Simulation summary

Formula & Symmetry & Case & Method & Remark & Result \\
\hline
Rb4Al5In & Imm2 & - & DFT-HSE06 & - & mean distance from Al to its 4 nearest neighbours 2.741 Å \\
Na$_5$H$_4$F & No. 12 & - & r2SCAN+D3(BJ)-ATM & - & computed smallest direct gap 5.191 eV \\
InAl$_3$N$_4$ & No. 6 & point defect O$_{N}$ (site 2 of 8), 1 out of 16 & DFT-HSE06 & - & computed widest gap near the Fermi level 1.783 eV; computed gap between filled and empty levels 0.477 eV; net spin moment of the cell 1 μB; largest spin moment on one atom 0.110 μB \\
NaScPb2O6 & R3 & neutral Sc interstitial, 30-atom cell, from the pure elements & r2SCAN+rVV10 & doubtful: it includes the strain energy of another functional's geometry & defect formation energy -6.0 eV \\
Cu$_4$MnSe$_4$ & No. 121 & (001)-oriented surface, 5.6 Å thick & BLYP & - & work function 4.1 eV \\
NiTa$_2$S$_6$ & - & neutral point defect V$_{Ta}$ in a sheet, 27 atoms per supercell & DFT-r2SCAN & - & density of states within about 0.4 eV of the Fermi level 0.179 states/eV per atom \\
LiMgBN$_2$ & No. 119 & - & GW (G0W0 from PBEsol) & - & computed widest gap near the Fermi level 4.206 eV; computed gap between filled and empty levels 4.206 eV \\
Ca$_2$IrPd$_3$Ga$_4$ & No. 115 & neutral point defect Ir$_{Pd}$ (4-fold site), relative to the pure elements, supercell of 30 atoms & DFT-PBEsol & - & defect formation energy 0.5 eV \\
Mo2 S1 Se1 Te2 & - & sheet & r2SCAN+D3(BJ) & doubtful & ionization energy 5.3 eV \\
Ta$_6$SbAs$_8$P$_3$ & No. 1 & close dopant pair & DFT-HSE06 & doubtful: it includes the strain energy of another functional's geometry & interaction energy of the pair (negative for attraction) -0.057 eV \\
Hf$_3$Co$_2$CuAu$_2$ & No. 40 & - & PET-OMat-S (machine-learned potential) & - & bulk modulus 148 GPa \\
Ta$_2$Si$_3$C$_5$ & No. 8 & - & TASK & - & density of states within about 0.4 eV of the Fermi level 0.318 states/eV per atom \\
FeCoGe4 & Cmmm & - & DFT-HSE06 & - & density of states within about 0.4 eV of the Fermi level 0.163 states/eV per atom; spin polarisation near the Fermi level 23.34 %; largest spin moment on one atom 1.692 μB \\
Ba3Al2GeSi & - & (100) film, about 11 Å thick (on the ordered crystal's own axes) & vdW-DF2 & - & work function 2.5 eV \\
NbRh$_5$Si & No. 123 & neutral point defect V$_{Si}$, 28 atoms per supercell & v2-sregTM & - & density of states within about 0.4 eV of the Fermi level 0.862 states/eV per atom \\
Ti$_5$TaAl$_2$C$_4$ & No. 164 & neutral point defect Al$_{Ti}$ (site 2 of 3), 48 atoms per supercell & DFT-PBEsol & - & density of states within about 0.4 eV of the Fermi level 0.355 states/eV per atom \\
Fe$_2$Co$_3$Ni$_2$ & No. 160 & (11$\bar{2}$0)-oriented surface, 4.9 Å thick & DFT-r2SCAN & - & mean distance to the nearest neighbour 2.352 Å; distance between the film's outermost nuclei 3.942 Å; shortest distance between two atoms 2.307 Å \\
U$_2$SbN$_2$ & No. 164 & (11$\bar{2}$0)-oriented surface, 3.8 Å thick & DFT-HSE06 & - & ionization energy 4.0 eV \\
Sr2ZnO2I2 & I4/mmm & - & rVV10 & - & volume 24 Å³/atom \\
NiSi & - & (001) film, about 8 Å thick, with Pt for the outermost Ni & DFT-HSE06 & - & computed band gap 0.0 eV \\
Mn$_3$Sn$_2$ & No. 166 & - & DFT-PBEsol & not the ground state; without LO-TO splitting & top optical phonon 287 cm-1 \\
Ti$_2$WCu & No. 123 & - & PET-OMAD-S (machine-learned potential) & - & volume 15 Å³/atom \\
Ru$_2$CuAl$_3$ & - & (010) slab, ≈12-Å-thick layer, film plane {110} in the underlying cubic frame, outermost Ru exchanged for W & BLYP & - & work function 4.2 eV \\
Mg$_4$Ag$_5$Zn & No. 123 & (110)-oriented surface, 4.6 Å thick & r2SCAN+SOC & - & computed band gap 0.0 eV \\
ZnPbF$_6$ & No. 148 & - & sX-LDA & - & computed band gap 4.4 eV \\
Zn$_5$S$_2$SeTe$_2$ & No. 119 & - & DFT-PBEsol & - & elastic constant C13 50.42 GPa; elastic constant C33 83.04 GPa; elastic constant C44 36.93 GPa; Poisson's ratio (Hill average) 0.305; longitudinal speed of sound in a polycrystal 4.380 km/s; transverse speed of sound in a polycrystal 2.319 km/s \\
AgCu2AuSn2 & Cmcm & (010) surface, 12.6 Å film & DFT-r2SCAN & - & surface energy 0.6 J/m2 \\
CdZn2STe2 & C222 & neutral Te-on-Cd antisite, 24-atom cell & DFT-PBEsol & - & density of states within about 0.4 eV of the Fermi level 0.110 states/eV per atom \\
plutonium trichloride & No. 176 & neutral point defect He$_{i}$, 24 atoms per supercell & r2SCAN+SOC & - & largest spin moment on one atom 4.832 μB; largest orbital moment on one atom, in size 1.874 μB \\
ScRhCoIn & No. 216 & neutral point defect V$_{Co}$, 32 atoms per supercell & DFT-PBEsol & - & density of states within about 0.4 eV of the Fermi level 0.520 states/eV per atom \\
CrIrNi & - & (010) film, about 8 Å thick (on the ordered crystal's own axes), with V for the outermost Cr & DFT-HSE06 & - & work function 5.1 eV \\
Ag2CuAl2 & R3m & neutral Cu vacancy, 35-atom cell & DFT-HSE06 & - & density of states within about 0.4 eV of the Fermi level 0.266 states/eV per atom \\